α-alumina [R-3c, #167], Hf–Hf defect pair (HfAl–HfAl), charge -1, spin 1/2, about Ci symmetry, nucleus: Al with 6 O at 1.84 to 2.00 Å, 2.91 Å from the atom with the most spin, mean of 2 alike by PBEsol on HSE06 geometries -> ²⁷Al nuclear quadrupole coupling constant (NQCC) 2.59 MHz, Voronoi spin population of the atom 0.004 electrons
aluminum nitride (AlN), Be–Li defect pair (BeAl–LiAl), charge -1, spin 1, about C1 symmetry, nucleus: Al with 4 N at 1.87 to 1.91 Å, 4.64 Å from the atom with the most spin by r²SCAN on HSE06 geometries -> ²⁷Al nuclear quadrupole coupling constant (NQCC) 4.81 MHz, Voronoi spin population of the atom -0.004 electrons